At the r²SCAN level, La2Pd3AgSn4 (P-4m2) shows a colour CIELAB (L*) of 76, a colour CIELAB (a*) of 0.00, a colour CIELAB (b*) of 14 and a colour CIELAB (C*) of 14.
At the r²SCAN level, YMgZr2Ir4 (R-3m) shows a colour CIELAB (L*) of 72, a colour CIELAB (a*) of 6, a colour CIELAB (b*) of 4 and a colour CIELAB (C*) of 7.
At the r²SCAN level, NiCu₃Zn₂ (C2/m) shows a colour CIELAB (L*) of 85, a colour CIELAB (a*) of 0.00, a colour CIELAB (b*) of 8 and a colour CIELAB (C*) of 8.
According to r²SCAN, Y₂RhSn (P4/mmm) has a colour CIELAB (L*) of 78, a colour CIELAB (a*) of 0.00, a colour CIELAB (b*) of 5 and a colour CIELAB (C*) of 5.
According to r²SCAN, SrIr₂Al₁₀ (Cmcm) has a colour CIELAB (L*) of 83, a colour CIELAB (a*) of -1, a colour CIELAB (b*) of -1 and a colour CIELAB (C*) of 1.
According to r²SCAN, Au₈Al (I4/mmm) has a colour CIELAB (L*) of 84, a colour CIELAB (a*) of 13, a colour CIELAB (b*) of 16 and a colour CIELAB (C*) of 21.
At the r²SCAN level, Y₃Rh₉Sn₃B₂ (P6̄2m) shows a colour CIELAB (L*) of 77, a colour CIELAB (a*) of 0.00, a colour CIELAB (b*) of 1 and a colour CIELAB (C*) of 1.
According to r²SCAN, LaNiIrAl₅ (Imm2) has a colour CIELAB (L*) of 78, a colour CIELAB (a*) of -1, a colour CIELAB (b*) of 3 and a colour CIELAB (C*) of 3.